- Co₃Fe (Immm): r2SCAN meta-GGA net moment 2.15 μB/atom
- TbLuS3 (Cmcm): r2SCAN meta-GGA (remark: 4f moments left out) net moment 0.00 μB/atom
- F₆Fe₅H₄O₄ (P-1): r2SCAN+U net moment 0.63 μB/atom
- Be₃Pt₂Sc (P6/mmm): r2SCAN meta-GGA net moment 0.00 μB/atom
- NiCo2FeSe8 (P-1): r2SCAN+rVV10 net moment 0.33 μB/atom
- F₃OPa (R-3c): r2SCAN meta-GGA net moment 0.00 μB/atom
- CuGe₂Hf (P4/nmm): r2SCAN meta-GGA net moment 0.00 μB/atom
- Ba2LaBiO6 (Fm-3m): r2SCANh net moment 0.00 μB/atom
- CuLaMg₄ (P-62m): r2SCAN meta-GGA net moment 0.00 μB/atom
- AuBaCsGe₄ (P2₁/m): r2SCAN+rVV10 net moment 0.00 μB/atom
- Na2CaTiO4 (P21/m): r2SCAN+U net moment 0.00 μB/atom
- Gd₂O₅Re (P4/n): r2SCAN meta-GGA net moment 0.00 μB/atom
- La₂O₃Se₂V₂ (I4/mmm): r2SCAN meta-GGA net moment 0.00 μB/atom
- CaTmNiGe3 (Pmmn): r2SCAN meta-GGA (remark: 4f moments left out) net moment 0.00 μB/atom
- F₁₂V₅ (P2): r2SCAN+U net moment 0.41 μB/atom
- Ba₂F₆KNa (Fm-3m): r2SCAN meta-GGA net moment 0.00 μB/atom
- K₂MgS₄Si (C2): r2SCAN meta-GGA net moment 0.00 μB/atom
- Li₇N₄Nb (I-42m): r2SCAN meta-GGA net moment 0.00 μB/atom
- CrO₆SbSr₂ (R-3): r2SCAN meta-GGA net moment 0.00 μB/atom
- H₆KPtTl (F-43m): r2SCAN meta-GGA net moment 0.00 μB/atom
- F₆Fe₂LiNa (Pc): r2SCAN meta-GGA net moment 0.00 μB/atom
- CuMg₂Ni (Fm-3m): DFT (PBE) net moment 0.00 μB/atom
- ordered CoI₀.₅Cl₁.₅ (C2): r2SCAN meta-GGA net moment 0.00 μB/atom
- AgF₄K₂ (I4/mmm): r2SCAN meta-GGA (remark: the magnetic order is undecided) net moment 0.05 μB/atom